First-principles data

GeSiO4 (Cmmm), +4.5% shear, axes [001] and [100] by DFT (PBEsol) -> theoretical lowest direct bandgap 3.026 eV